Calculated properties

According to DFT (r2SCAN), KBa2Al2F11 (potassium barium aluminum fluoride) [I4/mmm] has a n(K 3p) per atom summed over filled states of 6.0, a DOS-weighted average of E − E_VBM over occupied K 3p states of -9.27 eV, a n(Ba 5p) per atom summed over filled states of 5.9, a DOS-weighted average of E − E_VBM over occupied Ba 5p states of -8.25 eV, a n(Al 3p) per atom summed over filled states of 0.5 and a DOS-weighted average of E − E_VBM over occupied Al 3p states of -2.83 eV.

At the r2SCAN+rVV10 level, CsRbGa2Cl8 (cesium rubidium gallium chloride) [R-3] shows a n(Ga 4p) per atom summed over filled states of 1.5, a n(Cl 3p) per atom summed over filled states of 5.5 and a DOS-weighted average of E − E_VBM over occupied Cl 3p states of -0.98 eV.

At the DFT (r2SCAN) level, Gd2Sc2Si2C [I4/mmm] shows a n(C 2p) per atom summed over filled states of 3.4 and an occupied C 2p band center relative to the Fermi level of -2.52 eV.

According to DFT (r2SCAN), the Co-Ni-Zn-Al compound CoNiZnAl [F-43m] has a n(Co 3d) per atom summed over filled states of 8.0, an occupied Co 3d band center relative to the Fermi level of -1.92 eV, a n(Ni 3d) per atom summed over filled states of 9.0, an occupied Ni 3d band center relative to the Fermi level of -2.08 eV, a n(Zn 3d) per atom summed over filled states of 9.9 and an occupied Zn 3d band center relative to the Fermi level of -7.44 eV.

At the r2SCAN+rVV10 level, Gd2H2Br3Cl [P3m1] shows a n(Gd 5d) per atom summed over filled states of 1.9, a n(Gd 4f) per atom summed over filled states of 7.1, a DOS-weighted average of E − E_VBM over occupied Gd 4f states of -3.64 eV, a n(H 1s) per atom summed over filled states of 1.2, a DOS-weighted average of E − E_VBM over occupied H 1s states of -2.03 eV and a n(Br 4p) per atom summed over filled states of 5.3.

According to r2SCAN+U, RaLaNiRuO6 [I-4] has a n(La 5d) per atom summed over filled states of 1.1, a DOS-weighted average of E − E_VBM over occupied La 5d states of -3.21 eV, a n(La 4f) per atom summed over filled states of 0.2, a DOS-weighted average of E − E_VBM over occupied La 4f states of -2.30 eV, a n(Ni 3d) per atom summed over filled states of 8.2 and a DOS-weighted average of E − E_VBM over occupied Ni 3d states of -3.41 eV.

According to r2SCAN+rVV10, NiAu2(CN)8·8H2O [P-1] has a n(O 2p) per atom summed over filled states of 5.0, a DOS-weighted average of E − E_VBM over occupied O 2p states of -4.25 eV, a n(N 2p) per atom summed over filled states of 3.6, a DOS-weighted average of E − E_VBM over occupied N 2p states of -3.46 eV, a n(H 1s) per atom summed over filled states of 0.4 and a DOS-weighted average of E − E_VBM over occupied H 1s states of -7.32 eV.

According to DFT (r2SCAN), Y3Zr3Rh9Si2 (yttrium zirconium rhodium silicide) [P-62m] has a n(Y 4d) per atom summed over filled states of 2.0, an occupied Y 4d band center relative to the Fermi level of -2.66 eV, a n(Zr 4d) per atom summed over filled states of 2.9, an occupied Zr 4d band center relative to the Fermi level of -2.87 eV, a n(Rh 4d) per atom summed over filled states of 8.4 and an occupied Rh 4d band center relative to the Fermi level of -2.89 eV.

According to DFT (r2SCAN), the Au-Ga-Bi compound Au9Ga2Bi [P6/mmm] has a n(Au 5d) per atom summed over filled states of 9.7, an occupied Au 5d band center relative to the Fermi level of -4.65 eV, a n(Ga 4s) per atom summed over filled states of 1.4, an occupied Ga 4s band center relative to the Fermi level of -6.90 eV, a n(Ga 4p) per atom summed over filled states of 2.4 and an occupied Ga 4p band center relative to the Fermi level of -4.69 eV.

At the DFT (r2SCAN) level, the Sr-Au-Ga-Sn compound SrAuGa2Sn [Imm2] shows a n(Au 5d) per atom summed over filled states of 9.6, an occupied Au 5d band center relative to the Fermi level of -5.17 eV, a n(Ga 4s) per atom summed over filled states of 1.3, an occupied Ga 4s band center relative to the Fermi level of -6.05 eV, a n(Ga 4p) per atom summed over filled states of 2.3 and an occupied Ga 4p band center relative to the Fermi level of -3.18 eV.

At the DFT (r2SCAN) level, PrCuGe2 [Cmcm] shows a n(Ge 4p) per atom summed over filled states of 2.9 and an occupied Ge 4p band center relative to the Fermi level of -3.40 eV.

At the DFT (r2SCAN) level, Ba2RhNbO6 (barium rhodium niobium oxide) [Fm-3m] shows a n(O 2p) per atom summed over filled states of 5.1 and a DOS-weighted average of E − E_VBM over occupied O 2p states of -3.45 eV.